Relaxed structures from a DFT study of a Mo vacancy near the interface of amorphous HfO2 on monolayer MoS2

They can include metastable forms and reference structures, such as a clean host or a free molecule. Learned potentials proposed many of the starting structures, and made any amorphous part.

A periodic cell (H8Hf46Mo15O96S32, charge -2), relaxed in r2SCAN+rVV10:
197
Lattice="12.6898 0 0 0 10.9897 0 0 0 19.6023" pbc="T T T"
S 10.808 6.953 1.433
S 12.263 9.817 1.385
S 4.494 1.512 1.541
S 7.632 1.515 1.495
S 10.797 1.532 1.529
S 6.055 4.23 1.531
S 9.256 4.215 1.529
S 12.443 4.197 1.514
S 4.472 7.015 1.541
S 7.637 6.988 1.484
S 6.064 9.776 1.542
S 9.187 9.79 1.471
S 1.326 1.409 1.572
S 2.882 4.222 1.559
S 2.976 9.77 1.58
S 1.315 7.385 2.056
Mo 12.321 0.514 3.047
Mo 12.313 6.023 3.049
Mo 9.229 6.075 3.036
Mo 7.644 8.835 3.04
Mo 10.774 8.796 2.963
Mo 2.984 0.534 3.119
Mo 6.085 0.606 3.095
Mo 9.205 0.605 3.058
Mo 1.31 3.295 3.116
Mo 4.486 3.32 3.107
Mo 7.655 3.329 3.07
Mo 10.838 3.327 3.104
Mo 3.002 6.025 3.117
Mo 6.075 6.08 3.069
Mo 4.547 8.819 3.116
S 1.314 7.389 4.105
S 9.238 9.709 4.54
S 12.366 9.696 4.462
S 1.273 1.38 4.606
S 7.654 1.52 4.649
S 10.778 1.479 4.649
S 6.089 4.256 4.631
S 9.233 4.263 4.628
S 7.665 7.002 4.599
S 10.79 7.011 4.575
S 4.521 1.513 4.674
S 2.904 4.221 4.691
S 12.424 4.256 4.66
S 4.532 6.993 4.668
S 3.021 9.777 4.683
S 6.128 9.751 4.657
H 9.002 10.107 6.634
H 11.49 7.415 6.715
H 8.983 3.374 7.134
O 2.499 2.014 7.246
O 12.248 7.476 7.319
O 11.928 10.654 7.296
O 12.049 2.565 7.39
H 6.293 5.4 7.383
O 9.16 10.732 7.357
Hf 10.724 1.165 7.494
O 1.582 4.729 7.625
O 6.689 6.268 7.566
O 3.634 6.584 7.628
O 5.328 3.834 7.789
O 8.925 2.802 7.921
O 4.311 9.742 7.853
O 1.912 9.726 7.995
Hf 3.592 4.69 8.242
Hf 3.099 0.467 8.3
O 5.17 1.049 8.258
Hf 1.046 2.816 8.348
O 11.019 4.96 8.367
Hf 12.666 9.25 8.393
O 7.562 8.933 8.488
Hf 6.591 2.554 8.643
Hf 0.101 5.79 8.563
Hf 3.261 8.17 8.656
Hf 5.985 10.177 8.843
O 1.306 7.456 9.098
O 7.501 0.639 9.244
O 1.049 1.074 9.303
Hf 7.194 7.002 9.264
O 10.444 0.701 9.416
O 9.105 6.389 9.431
O 10.713 8.803 9.402
Hf 9.11 10.024 9.386
O 2.99 3.174 9.581
O 7.462 4.374 9.567
Hf 9.598 4.36 9.607
O 5.294 8.031 9.595
O 0.614 4.225 9.931
O 3.686 5.54 10.136
O 3.173 0.143 10.314
O 12.176 6.511 10.444
O 0.444 9.663 10.362
O 5.95 2.499 10.516
O 11.124 3.162 10.582
O 3.063 8.256 10.793
O 5.798 10.535 10.78
Hf 10.208 7.316 10.94
O 8.447 8.505 10.851
O 8.56 2.617 11.003
O 6.508 6.193 11.111
Hf 1.168 0.481 11.19
Hf 0.872 7.892 11.185
Hf 10.314 1.528 11.302
Hf 4.619 6.91 11.319
O 8.88 10.894 11.308
Hf 7.11 1.03 11.421
Hf 2.903 3.987 11.419
O 10.247 5.302 11.389
Hf 6.833 4.126 11.552
Hf 12.191 4.65 11.634
Hf 4.037 10.14 11.843
O 1.501 5.447 11.964
O 1.784 2.275 12.087
O 11.635 8.23 12.132
O 12.046 0.726 12.191
O 4.861 4.261 12.252
O 5.253 8.567 12.481
O 2.081 10.221 12.496
Hf 8.261 9.267 12.761
O 6.85 2.405 13.034
O 8.192 4.646 13.029
O 9.281 7.363 12.992
O 1.506 7.871 13.047
O 4.543 0.564 13.059
O 3.755 6.539 13.17
O 7.146 10.857 13.187
O 9.808 1.665 13.29
O 12.315 3.561 13.365
O 9.957 9.802 13.52
O 2.773 4.012 13.667
O 12.196 6.132 13.653
Hf 1.786 6.058 14
Hf 11.18 0.334 14.141
Hf 1.327 2.576 14.138
Hf 11.06 7.919 14.07
O 6.023 5.939 14.185
Hf 8.534 2.986 14.283
Hf 5.047 7.748 14.341
Hf 4.632 4.463 14.443
Hf 8.06 6.258 14.391
O 7.201 8.292 14.397
Hf 1.614 9.436 14.391
Hf 5.9 0.856 14.456
O 12.261 9.566 14.547
O 1.713 0.524 14.663
O 3.566 9.082 14.85
O 4.785 2.485 15.107
O 10.001 6.144 15.134
Hf 11.569 4.758 15.171
O 12.444 1.742 15.332
O 0.938 4.549 15.328
O 10.191 3.246 15.448
O 1.372 7.517 15.386
O 7.53 1.758 15.543
O 7.811 4.501 15.501
O 3.419 5.787 15.493
O 5.722 10.265 15.673
O 10.187 0.504 15.808
O 9.931 8.686 15.879
O 2.259 2.584 16.101
O 11.996 6.535 16.399
O 5.252 7.766 16.36
O 7.861 6.896 16.467
O 5.293 4.484 16.571
Hf 7.1 8.855 16.62
O 1.649 9.662 16.643
Hf 1.287 0.706 16.714
Hf 3.914 9.498 16.864
Hf 11.226 2.068 17.033
Hf 4.234 2.458 17.079
Hf 10.18 7.091 17.114
O 11.828 4.072 17.15
O 8.09 10.5 17.156
O 3.353 0.517 17.267
Hf 1.222 3.978 17.302
Hf 7.214 5.038 17.332
Hf 0.827 7.721 17.251
O 12.084 0.104 17.381
Hf 10.271 10.167 17.38
Hf 7.739 1.516 17.523
Hf 3.811 5.977 17.461
O 3.061 7.895 17.783
O 5.793 1.577 17.888
O 1.609 5.919 17.883
O 11.612 8.449 17.913
O 0.54 2.2 17.992
O 3.247 3.993 18.03
O 7.856 3.403 18.115
O 5.668 9.345 18.146
O 9.756 1.241 18.178
O 9.17 5.631 18.205
O 8.95 8.48 18.244
O 5.676 6.027 18.498
H 9.53 4.903 18.729
H 5.86 10.069 18.757
H 5.812 6.649 19.226
H 8.816 8.328 19.188

A periodic cell (H8Hf46Mo15O96S32, charge -2), relaxed in r2SCAN+rVV10:
197
Lattice="12.6898 0 0 0 10.9897 0 0 0 19.6023" pbc="T T T"
S 9.179 9.92 1.435
S 4.431 1.632 1.531
S 7.594 1.621 1.536
S 1.275 1.657 1.542
S 10.779 1.656 1.532
S 6.03 4.349 1.535
S 9.2 4.343 1.546
S 4.416 7.101 1.543
S 7.602 7.127 1.51
S 10.782 7.056 1.485
S 6.021 9.914 1.498
S 12.364 4.338 1.554
S 2.861 4.353 1.58
S 1.264 7.085 1.554
S 12.579 9.726 2.023
S 2.662 9.714 2.127
Mo 10.609 8.895 3.021
Mo 7.606 9.012 3.041
Mo 6.008 0.702 3.105
Mo 9.197 0.698 3.072
Mo 2.866 0.866 3.145
Mo 12.351 0.852 3.109
Mo 4.474 3.439 3.116
Mo 10.759 3.449 3.129
Mo 1.264 3.454 3.13
Mo 7.61 3.456 3.091
Mo 2.871 6.171 3.109
Mo 6.025 6.192 3.074
Mo 9.187 6.188 3.065
Mo 12.354 6.169 3.075
Mo 4.635 8.905 3.116
S 12.561 9.694 4.097
S 2.678 9.719 4.199
S 7.608 1.621 4.639
S 1.269 7.089 4.604
S 10.764 7.098 4.602
S 7.611 7.152 4.594
S 9.176 9.842 4.6
S 4.47 1.637 4.713
S 10.731 1.603 4.694
S 1.24 1.652 4.699
S 2.887 4.364 4.676
S 6.051 4.388 4.651
S 9.17 4.389 4.664
S 12.356 4.388 4.667
S 4.461 7.079 4.658
S 6.083 9.88 4.706
H 8.942 10.115 6.661
H 11.406 7.396 6.769
H 9.01 3.326 7.137
O 11.916 10.563 7.165
O 2.533 2.017 7.277
O 12.067 2.514 7.396
H 6.301 5.373 7.369
O 12.167 7.462 7.368
O 9.152 10.719 7.389
Hf 10.752 1.108 7.483
O 1.594 4.699 7.639
O 6.709 6.234 7.561
O 3.661 6.54 7.665
O 5.339 3.795 7.801
O 4.311 9.729 7.815
O 8.95 2.759 7.927
O 1.911 9.725 7.948
Hf 3.114 0.462 8.322
O 5.181 1.019 8.272
Hf 3.599 4.641 8.257
Hf 1.047 2.798 8.369
O 11.028 4.922 8.355
Hf 12.664 9.232 8.377
Hf 0.104 5.77 8.545
O 7.573 8.901 8.486
Hf 6.613 2.522 8.646
Hf 3.256 8.157 8.625
Hf 5.987 10.137 8.838
O 1.298 7.459 9.063
O 7.505 0.599 9.255
O 1.05 1.034 9.295
Hf 7.21 6.967 9.257
O 10.499 0.64 9.41
O 9.12 6.358 9.426
O 10.722 8.78 9.415
Hf 9.116 9.991 9.394
O 2.991 3.128 9.61
O 7.481 4.338 9.566
Hf 9.617 4.323 9.6
O 5.303 8.021 9.572
O 0.598 4.199 9.917
O 3.711 5.477 10.161
O 3.179 0.113 10.325
O 0.449 9.644 10.348
O 12.202 6.483 10.441
O 5.967 2.466 10.518
O 11.134 3.122 10.581
O 3.063 8.23 10.757
O 5.797 10.499 10.777
Hf 10.225 7.283 10.935
O 8.452 8.464 10.854
O 8.574 2.575 10.996
O 6.504 6.155 11.097
Hf 1.177 0.452 11.189
Hf 0.88 7.88 11.172
Hf 10.325 1.488 11.295
Hf 4.624 6.905 11.286
O 8.893 10.859 11.308
Hf 7.117 0.99 11.418
Hf 2.95 3.941 11.45
O 10.268 5.271 11.38
Hf 6.856 4.089 11.555
Hf 12.209 4.611 11.632
Hf 4.048 10.12 11.86
O 1.514 5.372 11.976
O 1.799 2.234 12.096
O 11.65 8.198 12.13
O 12.058 0.69 12.19
O 4.897 4.168 12.284
O 5.245 8.533 12.486
O 2.08 10.172 12.487
Hf 8.27 9.223 12.762
O 6.882 2.361 13.036
O 8.218 4.608 13.029
O 9.298 7.323 12.993
O 1.523 7.823 13.035
O 4.555 0.551 13.058
O 3.767 6.479 13.12
O 7.15 10.809 13.18
O 9.825 1.631 13.284
O 12.326 3.522 13.37
O 9.963 9.767 13.521
O 2.797 3.963 13.689
O 12.213 6.099 13.667
Hf 1.803 6.016 13.997
Hf 11.191 0.297 14.134
Hf 1.337 2.534 14.14
Hf 11.071 7.88 14.068
O 6.045 5.885 14.172
Hf 8.556 2.951 14.287
Hf 5.038 7.671 14.331
Hf 4.659 4.406 14.447
Hf 8.078 6.22 14.395
O 7.203 8.247 14.388
Hf 1.617 9.388 14.388
Hf 5.924 0.822 14.457
O 12.27 9.531 14.54
O 1.728 0.476 14.659
O 3.574 9.033 14.831
O 4.805 2.436 15.126
O 10.023 6.111 15.142
Hf 11.588 4.723 15.184
O 12.459 1.692 15.338
O 0.96 4.506 15.328
O 1.366 7.477 15.387
O 7.547 1.725 15.545
O 10.211 3.208 15.453
O 7.829 4.465 15.506
O 3.472 5.797 15.46
O 5.723 10.24 15.671
O 10.203 0.469 15.805
O 9.954 8.645 15.877
O 2.275 2.531 16.101
O 5.265 7.732 16.346
O 12.011 6.481 16.444
O 7.874 6.862 16.465
O 5.307 4.452 16.572
Hf 7.103 8.816 16.607
O 1.657 9.617 16.64
Hf 1.293 0.657 16.708
Hf 3.928 9.458 16.84
Hf 11.241 2.025 17.039
Hf 4.247 2.4 17.094
Hf 10.195 7.058 17.127
O 8.096 10.464 17.131
O 11.854 4.02 17.154
O 3.356 0.466 17.288
Hf 1.248 3.923 17.3
Hf 7.222 5.008 17.336
Hf 0.848 7.671 17.27
O 12.089 0.06 17.401
Hf 10.268 10.128 17.367
Hf 7.752 1.48 17.526
Hf 3.826 5.94 17.452
O 1.666 5.865 17.813
O 3.083 7.867 17.784
O 5.807 1.52 17.901
O 11.623 8.425 17.933
O 0.557 2.144 17.994
O 3.271 3.94 18.029
O 7.859 3.369 18.114
O 5.676 9.316 18.134
O 9.761 1.197 18.176
O 9.175 5.604 18.211
O 8.956 8.453 18.244
O 5.684 6.011 18.497
H 5.882 10.068 18.707
H 9.527 4.893 18.763
H 5.81 6.614 19.243
H 8.804 8.277 19.182

A periodic cell (H8Hf46Mo15O96S32, charge -1, net moment 1 μB), relaxed in r2SCAN+rVV10:
197
Lattice="12.6898 0 0 0 10.9897 0 0 0 19.6023" pbc="T T T"
S 1.244 1.645 1.544
S 4.412 1.618 1.535
S 7.571 1.6 1.547
S 10.749 1.631 1.536
S 5.998 4.336 1.537
S 9.162 4.319 1.55
S 10.737 7.029 1.487
S 7.563 7.098 1.52
S 6.008 9.891 1.507
S 9.162 9.882 1.466
S 2.831 4.322 1.583
S 12.322 4.317 1.563
S 1.231 7.036 1.57
S 4.371 7.096 1.562
S 12.565 9.711 2.038
S 2.647 9.72 2.128
Mo 10.605 8.84 3.038
Mo 5.981 0.685 3.114
Mo 9.177 0.675 3.083
Mo 12.326 0.839 3.116
Mo 1.232 3.432 3.137
Mo 4.452 3.424 3.122
Mo 7.576 3.439 3.099
Mo 10.721 3.424 3.134
Mo 2.797 6.134 3.119
Mo 5.986 6.169 3.085
Mo 9.149 6.161 3.074
Mo 12.302 6.15 3.089
Mo 4.619 8.904 3.132
Mo 7.58 8.97 3.055
Mo 2.844 0.867 3.151
S 12.544 9.684 4.115
S 2.66 9.721 4.206
S 7.584 1.601 4.647
S 1.235 7.033 4.624
S 7.573 7.119 4.609
S 10.715 7.066 4.628
S 9.161 9.811 4.602
S 1.212 1.639 4.712
S 4.447 1.626 4.723
S 10.706 1.586 4.7
S 2.856 4.33 4.684
S 6.018 4.37 4.664
S 9.135 4.362 4.673
S 12.314 4.359 4.675
S 4.415 7.072 4.666
S 6.07 9.867 4.718
H 8.956 10.099 6.683
H 11.327 7.394 6.873
H 9.038 3.33 7.144
O 11.917 10.561 7.15
O 2.532 2.011 7.255
O 12.082 2.512 7.367
H 6.309 5.368 7.4
O 12.155 7.464 7.369
O 9.16 10.73 7.385
Hf 10.762 1.111 7.506
O 1.607 4.705 7.629
O 6.719 6.236 7.553
O 3.666 6.55 7.657
O 5.346 3.802 7.794
O 4.321 9.736 7.805
O 8.973 2.752 7.926
O 1.918 9.732 7.932
Hf 3.121 0.467 8.317
O 5.189 1.025 8.263
Hf 3.609 4.651 8.266
O 11.035 4.928 8.344
Hf 1.055 2.802 8.359
Hf 12.671 9.239 8.375
Hf 0.114 5.772 8.549
O 7.581 8.909 8.478
Hf 6.619 2.526 8.648
Hf 3.264 8.166 8.622
Hf 5.994 10.143 8.84
O 1.303 7.47 9.049
O 7.514 0.606 9.252
O 1.055 1.04 9.286
Hf 7.22 6.974 9.254
O 10.519 0.634 9.42
O 9.129 6.365 9.421
O 10.727 8.783 9.406
Hf 9.122 9.993 9.4
O 2.994 3.13 9.6
O 7.492 4.342 9.557
Hf 9.627 4.33 9.599
O 5.312 8.03 9.568
O 0.6 4.203 9.904
O 3.725 5.479 10.162
O 3.184 0.115 10.318
O 0.454 9.652 10.34
O 12.215 6.488 10.441
O 5.972 2.474 10.516
O 11.143 3.125 10.576
O 3.07 8.232 10.751
O 8.461 8.471 10.85
O 5.803 10.508 10.777
Hf 10.234 7.287 10.933
O 8.582 2.583 10.996
O 6.512 6.161 11.091
Hf 1.182 0.459 11.183
Hf 0.889 7.89 11.166
Hf 10.334 1.496 11.302
Hf 4.632 6.913 11.286
O 8.901 10.866 11.308
Hf 7.126 0.998 11.417
O 10.278 5.276 11.375
Hf 2.967 3.936 11.451
Hf 6.866 4.097 11.552
Hf 12.221 4.613 11.631
Hf 4.054 10.128 11.859
O 1.529 5.363 11.971
O 1.809 2.237 12.092
O 11.659 8.208 12.125
O 12.067 0.696 12.192
O 4.911 4.176 12.287
O 5.253 8.541 12.484
O 2.084 10.175 12.48
Hf 8.281 9.232 12.76
O 6.891 2.369 13.034
O 8.225 4.619 13.028
O 9.307 7.33 12.989
O 1.531 7.823 13.027
O 4.558 0.564 13.052
O 3.78 6.486 13.123
O 7.157 10.815 13.175
O 9.835 1.638 13.287
O 12.334 3.522 13.367
O 9.973 9.773 13.522
O 2.812 3.963 13.688
O 12.221 6.1 13.656
Hf 1.815 6.017 13.99
Hf 11.202 0.301 14.133
Hf 1.349 2.537 14.137
Hf 11.084 7.885 14.061
O 6.055 5.894 14.182
Hf 8.567 2.961 14.281
Hf 5.05 7.681 14.33
Hf 5.93 0.831 14.447
Hf 4.672 4.411 14.447
Hf 8.088 6.229 14.394
O 7.215 8.257 14.389
Hf 1.626 9.391 14.379
O 12.279 9.534 14.542
O 1.739 0.48 14.657
O 3.582 9.038 14.824
O 4.82 2.444 15.133
O 10.031 6.117 15.139
Hf 11.599 4.727 15.176
O 12.473 1.696 15.341
O 0.97 4.508 15.322
O 1.382 7.479 15.379
O 7.557 1.733 15.536
O 10.22 3.214 15.456
O 7.842 4.473 15.508
O 3.478 5.793 15.463
O 5.734 10.244 15.657
O 10.213 0.478 15.807
O 9.966 8.654 15.877
O 2.292 2.534 16.102
O 12.021 6.489 16.43
O 5.272 7.743 16.355
O 7.882 6.877 16.47
O 5.318 4.458 16.586
Hf 7.107 8.833 16.594
O 1.667 9.62 16.636
Hf 1.304 0.661 16.705
Hf 3.928 9.459 16.833
Hf 11.254 2.033 17.037
Hf 4.26 2.4 17.097
Hf 10.206 7.062 17.119
O 8.105 10.471 17.142
O 11.866 4.028 17.154
O 3.366 0.47 17.293
Hf 1.26 3.927 17.293
Hf 7.229 5.019 17.331
Hf 0.858 7.674 17.258
O 12.1 0.065 17.407
Hf 3.834 5.942 17.449
Hf 10.283 10.132 17.36
Hf 7.772 1.496 17.509
O 1.673 5.868 17.821
O 3.093 7.872 17.793
O 5.826 1.504 17.906
O 11.641 8.422 17.938
O 0.572 2.152 17.998
O 3.283 3.94 18.039
O 7.853 3.38 18.128
O 5.677 9.381 18.129
O 9.772 1.212 18.181
O 9.19 5.608 18.214
O 8.983 8.461 18.253
O 5.692 6.03 18.508
H 5.871 10.237 18.541
H 9.554 4.862 18.704
H 5.842 6.71 19.177
H 8.843 8.275 19.188

A periodic cell (H8Hf46Mo15O96S32), relaxed in r2SCAN+rVV10:
197
Lattice="12.6898 0 0 0 10.9897 0 0 0 19.6023" pbc="T T T"
S 10.938 6.889 1.446
S 12.35 9.739 1.383
S 7.634 1.405 1.533
S 10.855 1.415 1.529
S 12.495 4.045 1.514
S 9.296 4.138 1.503
S 6.093 4.157 1.533
S 1.381 6.774 1.529
S 7.687 6.909 1.492
S 9.214 9.705 1.488
S 1.413 1.294 1.577
S 4.495 1.348 1.604
S 2.967 4.107 1.589
S 4.454 6.969 1.621
S 6.022 9.659 1.601
Mo 10.885 8.788 2.943
Mo 12.536 5.905 3.017
Mo 9.312 5.997 3.015
S 2.245 9.229 2.955
Mo 9.249 0.508 3.063
Mo 12.426 0.471 3.077
Mo 1.374 3.166 3.117
Mo 4.558 3.214 3.135
Mo 10.866 3.232 3.082
Mo 7.699 3.255 3.069
Mo 6.122 5.998 3.083
Mo 7.684 8.731 3.069
Mo 2.992 0.517 3.242
Mo 6.085 0.477 3.158
Mo 2.945 5.921 3.164
Mo 4.596 8.743 3.245
S 10.938 6.933 4.504
S 9.311 9.621 4.544
S 12.429 9.617 4.495
S 10.825 1.403 4.632
S 12.463 4.125 4.629
S 6.155 4.181 4.648
S 9.296 4.198 4.615
S 7.751 6.898 4.605
S 1.302 1.355 4.695
S 7.703 1.438 4.654
S 2.967 4.085 4.696
S 1.37 6.767 4.651
S 4.568 6.86 4.712
S 4.558 1.443 4.769
S 2.984 9.643 4.813
S 6.199 9.635 4.751
H 9.027 10.097 6.671
H 11.279 7.444 6.906
H 9.004 3.403 7.143
O 2.472 2.035 7.215
O 11.884 10.662 7.245
O 12.046 2.573 7.327
O 9.132 10.782 7.341
H 6.276 5.426 7.417
O 12.129 7.515 7.357
Hf 10.707 1.191 7.533
O 6.682 6.303 7.538
O 1.578 4.758 7.605
O 3.62 6.624 7.623
O 5.307 3.869 7.772
O 4.287 9.796 7.785
O 8.932 2.808 7.909
O 1.889 9.786 7.954
Hf 3.08 0.525 8.323
O 5.147 1.087 8.256
Hf 1.018 2.854 8.336
Hf 3.576 4.726 8.261
O 11 4.984 8.335
Hf 12.638 9.289 8.39
O 7.543 8.972 8.466
Hf 6.574 2.588 8.648
Hf 0.083 5.823 8.551
Hf 3.233 8.224 8.63
Hf 5.957 10.205 8.837
O 1.278 7.514 9.05
O 7.479 0.668 9.234
O 1.026 1.111 9.291
Hf 7.184 7.039 9.25
O 10.452 0.711 9.431
O 9.092 6.426 9.412
O 10.688 8.845 9.398
Hf 9.081 10.055 9.395
O 7.454 4.4 9.546
O 2.964 3.189 9.569
Hf 9.59 4.394 9.599
O 5.274 8.092 9.562
O 0.57 4.256 9.892
O 3.686 5.548 10.146
O 3.15 0.171 10.32
O 0.422 9.703 10.346
O 12.175 6.543 10.433
O 5.93 2.535 10.512
O 11.106 3.185 10.57
O 3.038 8.287 10.758
O 8.423 8.534 10.839
O 5.77 10.57 10.772
Hf 10.196 7.348 10.929
O 8.541 2.647 10.998
O 6.48 6.223 11.082
Hf 1.145 0.515 11.187
Hf 0.857 7.936 11.168
Hf 10.294 1.562 11.313
Hf 4.598 6.967 11.293
O 8.859 10.927 11.305
Hf 7.087 1.061 11.419
Hf 2.924 3.99 11.433
O 10.24 5.335 11.369
Hf 6.829 4.16 11.546
Hf 12.185 4.671 11.626
Hf 4.021 10.184 11.858
O 1.498 5.428 11.955
O 1.775 2.298 12.082
O 11.623 8.262 12.119
O 12.03 0.755 12.195
O 4.868 4.254 12.269
O 5.225 8.598 12.481
O 2.054 10.238 12.483
Hf 8.247 9.294 12.754
O 6.846 2.433 13.031
O 8.184 4.679 13.025
O 9.267 7.392 12.98
O 1.493 7.883 13.027
O 4.523 0.622 13.05
O 3.744 6.552 13.131
O 7.122 10.878 13.174
O 9.795 1.693 13.294
O 12.298 3.577 13.357
O 9.942 9.832 13.516
O 12.185 6.151 13.637
O 2.776 4.023 13.672
Hf 1.781 6.073 13.981
Hf 11.168 0.356 14.138
Hf 1.316 2.594 14.132
Hf 11.05 7.941 14.053
O 6.016 5.955 14.183
Hf 8.529 3.021 14.278
Hf 5.021 7.749 14.332
Hf 5.893 0.89 14.444
Hf 4.634 4.469 14.436
Hf 8.049 6.288 14.387
O 7.181 8.32 14.389
Hf 1.595 9.452 14.378
O 12.245 9.586 14.547
O 1.702 0.54 14.659
O 3.554 9.104 14.827
O 4.787 2.508 15.13
O 9.991 6.17 15.124
Hf 11.564 4.781 15.161
O 12.439 1.763 15.339
O 0.934 4.563 15.312
O 1.366 7.535 15.372
O 7.52 1.792 15.534
O 10.181 3.274 15.455
O 7.803 4.531 15.507
O 3.437 5.835 15.464
O 5.708 10.306 15.665
O 10.174 0.537 15.811
O 9.909 8.717 15.872
O 2.26 2.595 16.1
O 11.985 6.558 16.39
O 5.244 7.805 16.361
O 7.844 6.933 16.468
O 5.281 4.511 16.596
Hf 7.085 8.899 16.585
O 1.638 9.678 16.635
Hf 1.274 0.721 16.708
Hf 3.896 9.517 16.839
Hf 11.22 2.093 17.032
Hf 4.229 2.464 17.092
Hf 10.166 7.114 17.095
O 11.83 4.093 17.151
Hf 0.819 7.736 17.238
O 8.076 10.533 17.171
O 3.338 0.532 17.292
Hf 1.222 3.986 17.283
Hf 7.19 5.077 17.325
O 12.069 0.126 17.394
Hf 3.796 5.996 17.441
Hf 10.259 10.185 17.359
Hf 7.743 1.559 17.503
O 1.625 5.929 17.82
O 3.065 7.925 17.8
O 5.795 1.571 17.92
O 11.599 8.469 17.912
O 0.541 2.215 18.007
O 3.243 4.001 18.047
O 7.815 3.443 18.142
O 5.652 9.452 18.143
O 9.742 1.287 18.191
O 9.165 5.663 18.216
O 8.946 8.504 18.247
O 5.655 6.096 18.524
H 5.844 10.334 18.5
H 9.541 4.877 18.63
H 5.816 6.892 19.045
H 8.816 8.301 19.179
